Simulation summary

- SnPt2STe4Se (Cm): HSE06+D3(BJ) density of states within about 0.4 eV of the Fermi level 0.135 states/eV per atom
- α-Ta5Si3 (I4/mcm), Fe substituting for Ta (site 3 of 3), 5% Fe: DFT (PBEsol) density of states within about 0.4 eV of the Fermi level 0.402 states/eV per atom, spin polarisation near the Fermi level -5.88 %, net spin moment of the cell 2.835 μB, largest spin moment on one atom 2.315 μB
- ordered Hf₁.₅Ti₁.₅CN₂ (P4mm, No. 99), point defect O_N (site 3 of 4), sublattice concentration 1/16: vdW-DF2 density of states within about 0.4 eV of the Fermi level 0.300 states/eV per atom
- Mg2PtAg2Pd (Pm): DFT (PBEsol) density of states within about 0.4 eV of the Fermi level 0.298 states/eV per atom, energy of mixing from Mg2PtPd3 and Mg2PtAg3 in the Cmmm structure -19.20 meV/atom
- Al₉Hf₂Sc (P4/mmm, No. 123): AM05 density of states within about 0.4 eV of the Fermi level 0.378 states/eV per atom
- Ag5Se (P-62m), S substituting for Se, 1 in 6: DFT (r2SCAN) density of states within about 0.4 eV of the Fermi level 0.208 states/eV per atom
- InTi₂N (P6₃/mmc, No. 194), point defect Hf_In, x_Hf = 25%: r2SCAN+SOC density of states within about 0.4 eV of the Fermi level 0.612 states/eV per atom
- CrMoTa₄ (P4/mmm, No. 123), neutral point defect Ta_Mo, 24-atom supercell: r2SCAN+rVV10 density of states within about 0.4 eV of the Fermi level 1.030 states/eV per atom
- Al₃Co₄Sc (P4/mmm, No. 123), neutral point defect V_Sc, 32-atom supercell: hybrid DFT (HSE06) density of states within about 0.4 eV of the Fermi level 0.162 states/eV per atom
- TlAlGaHf (F222, No. 22): r2SCAN+rVV10 density of states within about 0.4 eV of the Fermi level 0.262 states/eV per atom
- PbAgCs₂Cl₆ (I4/mmm, No. 139): DFT (PBEsol) density of states within about 0.4 eV of the Fermi level 0.154 states/eV per atom
- AlRuMo (I4mm, No. 107): optB88-vdW density of states within about 0.4 eV of the Fermi level 0.513 states/eV per atom
- Bi₂TiZr₆ (P31m, No. 157), neutral point defect V_Bi, 27-atom supercell: DFT (PBEsol) density of states within about 0.4 eV of the Fermi level 0.946 states/eV per atom
- Ga₂CoTi₆ (P-62m, No. 189), neutral point defect Hᵢ, 27-atom supercell: DFT (r2SCAN) density of states within about 0.4 eV of the Fermi level 1.030 states/eV per atom
- Nb, point defect Pt_Nb, sublattice concentration 1/32: AM05 density of states within about 0.4 eV of the Fermi level 1.298 states/eV per atom
- ZrNi6Si4 (P-6m2), Ge substituting for Si (6-fold site), 12.5% Ge: DFT (r2SCAN) (remark: doubtful: the average over energy may be far from the value at the Fermi level itself, and can even change the other way) density of states within about 0.4 eV of the Fermi level 0.482 states/eV per atom
- RuRh4Al5 (P4/mmm), Ag substituting for Ru, 1 in 4: optB86b-vdW density of states within about 0.4 eV of the Fermi level 0.271 states/eV per atom
- Pt₃Ba (C2/m, No. 12): DFT (PBEsol) density of states within about 0.4 eV of the Fermi level 0.561 states/eV per atom
- CsCl-type InRh, point defect Si_Rh, sublattice concentration 1/16: WC density of states within about 0.4 eV of the Fermi level 0.493 states/eV per atom
- Cu₁₉Pd (P4/mmm, No. 123): DFT (PBEsol) density of states within about 0.4 eV of the Fermi level 0.310 states/eV per atom, shear modulus (Hill average) 61.89 GPa, Young's modulus (Hill average) 165.7 GPa, elastic constant C11 215.8 GPa, elastic constant C12 142.8 GPa, elastic constant C13 152.5 GPa
- La6Ir2PtNi (R3), neutral H interstitial, 30-atom cell: DFT (r2SCAN) density of states within about 0.4 eV of the Fermi level 0.724 states/eV per atom
- AlNiIrY₂ (Imm2, No. 44), neutral point defect V_Y, 30-atom supercell: HISS density of states within about 0.4 eV of the Fermi level 0.466 states/eV per atom
- InPdSr (P-6m2, No. 187), neutral point defect V_Sr, 36-atom supercell: HSE12s density of states within about 0.4 eV of the Fermi level 0.521 states/eV per atom
- Mg3Y3PtGa2 (P31m): DFT (PBEsol) density of states within about 0.4 eV of the Fermi level 0.740 states/eV per atom
- NiTeO (P4/nmm, No. 129), point defect N_O, x_N = 12.5%: HISS (remark: doubtful: it relaxed to a cell whose proportions differ from the given one's by over 8%) density of states within about 0.4 eV of the Fermi level 0.155 states/eV per atom
- Sn₃Zn₄AuSr₂ (P-4m2, No. 115), neutral point defect V_Zn (site 3 of 3), 30-atom supercell: r2SCAN+SOC density of states within about 0.4 eV of the Fermi level 0.336 states/eV per atom
- Al₃Cu₂Ag₃ (R3m, No. 160), point defect Ga_Al (next to 9 Al and 3 Cu), sublattice concentration 1/12: DFT (PBEsol) density of states within about 0.4 eV of the Fermi level 0.276 states/eV per atom
- Ti2Pt2S5O3 (Cm): DFT (PBEsol) density of states within about 0.4 eV of the Fermi level 0.189 states/eV per atom
- MnFe8Co3Ni4 (P4mm), Ge substituting for Ni (site 4 of 4), 12.5% Ge: BEEF-vdW (remark: doubtful) density of states within about 0.4 eV of the Fermi level 1.067 states/eV per atom, spin polarisation near the Fermi level -21.88 %, net spin moment of the cell 45.39 μB, largest spin moment on one atom 2.596 μB
- gamma-MoC (P-6m2, No. 187), point defect Zr_Mo, sublattice concentration 1/18: DFT (r2SCAN) density of states within about 0.4 eV of the Fermi level 0.285 states/eV per atom
- Mo₁₅SiSb₁₁ (Cm, No. 8): optB88-vdW density of states within about 0.4 eV of the Fermi level 0.624 states/eV per atom
- ZnIr₃V₂ (P4/mmm, No. 123), neutral point defect Zn_V, 24-atom supercell: DFT (r2SCAN) density of states within about 0.4 eV of the Fermi level 0.679 states/eV per atom